Simulation summary

Compound & Case & Theory & Remark & Result \\
\hline
methylated amorphous SiO2 (a model of SiOCH), with 2.8 Si-CH3 and 1.4 OH per nm² & 1-hexyne adsorbed, 1.45 nm² cell & r²SCAN+rVV10 & one patch of a glass that a learned potential made; the slab may have a lower form & μ$_{cell}$(after adsorption) − μ$_{cell}$(before adsorption), positive for the positive end outward 0.00 e Å; vibrational zero-point term in the adsorption energy 0.03 eV; harmonic adsorption entropy at 250 °C and 1 bar -172 J/(mol K) \\
β-phase Si$_3$N$_4$(0001) covered by 6.0 OH and 6.0 NH per nm² & H2 adsorbed on a full inhibitor layer of bis(dimethylamino)dimethylsilane (bound by SiMe2(NMe2)2 + H* → SiC4H12N* + C2H7N; 2.0 per nm²), 1.50 nm² periodic slab model & r²SCAN+rVV10 & the slab has a lower form & μ$_{cell}$(after adsorption) − μ$_{cell}$(before adsorption), positive for the positive end outward 0.01 e Å; vibrational zero-point term in the adsorption energy 0.02 eV; harmonic adsorption entropy at 250 °C and 1 bar -37 J/(mol K) \\
pristine (100) surface of TiN & H2 adsorbed on a full inhibitor layer of hexamethyldisilazane (bound by SiMe3(NHSiMe3) → Si2C6H18N* + ½ H2; 1.7 per nm²), 1.78 nm² periodic slab model & r²SCAN+rVV10 & - & μ$_{cell}$(after adsorption) − μ$_{cell}$(before adsorption), positive for the positive end outward 0.00 e Å; work function change ΔΦ on adsorption -0.01 eV; vibrational zero-point term in the adsorption energy 0.02 eV; harmonic adsorption entropy at 250 °C and 1 bar -42 J/(mol K) \\